Q: What does r2SCAN molecular dynamics give for one impact of a neutral 5 eV Cl atom on pristine TiN(100) (normal impact, 0.1 Å off the highest Ti site, straight-line path 0.10 Å from an Ti 0.2 Å beneath the top and 0.10 Å from an N 2.2 Å beneath the top, slab temperature 0 K, depth zero at the host's top atom, positive beneath and negative above it) (remark: the total energy wasn't well conserved; one trajectory, not a mean)?
A: The projectile KE after 76.1 fs is 1.95 eV, the projectile KE after 97.8 fs is 1.29 eV, the projectile KE after 170.7 fs is 0.11 eV, the projectile KE after 223.6 fs is 2.28 eV, the projectile KE after 292.1 fs is 0.05 eV and the projectile KE after 367.6 fs is 0.61 eV.

Q: What does r2SCAN molecular dynamics give for one impact of a neutral 25 eV Ne atom on monoclinic HfO₂(-111) after fluorination to a coverage of 18.3 F/nm² (θ = 0° from the surface normal, impact parameter b = 1.14 Å (F, height 1.0 Å) and 1.30 Å (Hf, depth 0.5 Å), T_slab = 0 K, depth = 0 at the topmost host atom, negative above) (remark: one trajectory, not a mean)?
A: The projectile KE after 0.8 fs is 25.00 eV, the projectile KE after 5 fs is 24.82 eV, the projectile KE after 9.3 fs is 22.97 eV, the projectile KE after 13.9 fs is 17.39 eV, the projectile KE after 19.1 fs is 15.74 eV and the projectile KE after 24.7 fs is 10.71 eV.

Q: What does r2SCAN molecular dynamics give for one impact of a neutral 25 eV Ar atom on bare amorphous Al₂O₃ (perpendicular impact 0.1 Å from the topmost atom (O), trajectory 0.10 Å from O at the top and 1.49 Å from Al at −0.5 Å relative to the top, substrate T = 0 K, at the time of greatest force on the projectile) (remark: the total energy wasn't well conserved; one trajectory, not a mean; a learned potential made the glass)?
A: The projectile kinetic energy E_k is 10.41 eV.

Task: estimate the r2SCAN molecular dynamics result for one impact of a neutral 75 eV Ar atom on adsorbate-free buckled-dimer Si(100)-p(2×2) surface (normal impact, in-plane distance from the aim point 1.79 Å for outermost-layer Si and 0.84 Å for Si at depth 1.4 Å, sample at 0 K, depths referenced to the topmost host atom, negative outward) (remark: one trajectory, not a mean).
Answer: projectile KE after 21.9 fs 47.98 eV, projectile KE after 22.8 fs 44.15 eV, projectile KE after 67.4 fs 4.11 eV, projectile KE after 218.9 fs 0.73 eV, projectile KE after 389.9 fs 2.12 eV and projectile KE after 503.9 fs 2.30 eV

Q: What does r2SCAN molecular dynamics give for one impact of a neutral 50 eV Ar atom on reconstructed adsorbate-free β-Si₃N₄(0001) (75° off-normal incidence, trajectory 1.55 Å from N 0.5 Å beneath the top and 1.64 Å from Si 0.9 Å beneath the top, 0 K substrate, depths referenced to the uppermost host atom, positive downward, negative above it) (remark: one trajectory, not a mean)?
A: The projectile KE after 0.8 fs is 50.01 eV, the projectile KE after 5 fs is 50.00 eV, the projectile KE after 9.2 fs is 50.01 eV, the projectile KE after 13.4 fs is 50.04 eV, the projectile KE after 17.6 fs is 50.05 eV and the projectile KE after 21.7 fs is 50.04 eV.

Q: What does r2SCAN molecular dynamics give for one impact of a neutral 50 eV Ar atom on bare W(110) slab (perpendicular incidence, nominal impact point 0.1 Å from the midpoint of the top layer's widest interatomic gap, incidence axis 1.57 and 1.73 Å from W atoms in that layer, T_s = 0 K, depth zero at the host's topmost atom and increasing into the bulk) (remark: one trajectory, not a mean)?
A: The projectile KE after 141.6 fs is 9.27 eV.